First-principles data

Calculations on monoclinic C13H9CoNO5 [C2/c] with r2SCAN+rVV10 yield a mean Bader basin volume (N) of 9.3 Å³, a mean Bader basin volume (H) of 6.4 Å³, a mean Bader basin volume (Co) of 8.8 Å³, a mean Bader basin volume (C) of 10.3 Å³ and a mean Bader basin volume (O) of 14.2 Å³.

With DFT (r2SCAN), we obtain for monoclinic La2Sc3Rh2 [C2/m] a mean Bader basin volume (La) of 28.5 Å³, a mean Bader basin volume (Sc) of 16.4 Å³ and a mean Bader basin volume (Rh) of 32.4 Å³.